According to r2SCAN, O2Si (P3_121) (alpha-quartz form, [10-11] tensile test, cell otherwise relaxed) (remark: the indices depend on the axes' setting, which may be turned 180° about c from the usual one) has a smallest silicon–oxygen separation at maximum stress between atoms that were neighbours at zero strain of 1.6 angstrom and a largest separation of initially neighbouring silicon and oxygen atoms at the highest stress reached of 1.92 angstrom.